Ni<sub>5</sub>S<sub>8</sub> (C2/m, no. 12), +2% biaxial strain in the (001) plane | MACE-MPA-0 (machine-learned potential) | volume: 16 Å³/atom
Zr<sub>2</sub>Pt<sub>2</sub>SSe<sub>7</sub> (P3m1, no. 156) | PBE+D3(BJ) | calculated band gap: 0.0 eV
gamma′-Fe<sub>3</sub>PdN, +1.5% biaxial strain in the (001) plane | GGA-PBEsol | net magnetic moment: 1.6 μB/atom
Mg<sub>2</sub>InAlO<sub>5</sub> (P6<sub>3</sub>/mmc, no. 194) | r²SCAN | mean electron effective mass: 0.35 m_e